Task: estimate the DFT-PBEsol result for AlBGaSb₃ in Cm (remark: doubtful: two programs disagree under PBEsol; without LO-TO splitting).
Answer: highest optical phonon frequency at Γ 540 cm⁻¹

Q: What does DFT (LDA) give for TiMnPd6 in P4/mmm (remark: without LO-TO splitting)?
A: The highest optical phonon frequency at Γ is 233 cm⁻¹.

Task: estimate the MACE-MPA-0 (machine-learned potential) result for Al₃Ti₂Zn₃ in Pmmm (remark: without LO-TO splitting).
Answer: highest optical phonon frequency at Γ 326 cm⁻¹

Q: What does PET-OMat-S (machine-learned potential) give for AlFe₂Ti in P4/mmm ((100) in-plane biaxial strain of -2.25%, no out-of-plane cell relaxation) (remark: without LO-TO splitting)?
A: The highest optical phonon frequency at Γ is 390 cm⁻¹.

Q: What does rVV10 give for ClGeH₃ in Cmc2₁ (remark: without LO-TO splitting)?
A: The highest optical phonon frequency at Γ is 2137 cm⁻¹.

Task: estimate the EAM (force field) result for Ag₂Co₃Cu₂ in C2/m (remark: without LO-TO splitting).
Answer: highest optical phonon frequency at Γ 266 cm⁻¹

Task: estimate the DFT-PBEsol result for AuMnS₂ in P2/c (remark: without LO-TO splitting).
Answer: highest optical phonon frequency at Γ 412 cm⁻¹

Task: estimate the PET-MAD-S 1.6 (machine-learned potential) result for La4PTe3 in Cmmm (remark: without LO-TO splitting).
Answer: highest optical phonon frequency at Γ 236 cm⁻¹